Simulation summary

At the r2SCAN with spin–orbit coupling level, copper indium selenide (Cu9In11Se20) in I-4 shows a valence spin splitting of 2 meV and a conduction spin splitting of 8 meV.
At the r2SCAN with spin–orbit coupling level, barium gold phosphide (Ba6AuP3) in P2_1/m shows a valence spin splitting of 0.00 meV, a valence spin splitting coefficient α of 0.00 eV Å, a conduction spin splitting of 0.00 meV and a conduction spin splitting coefficient α of 0.00 eV Å.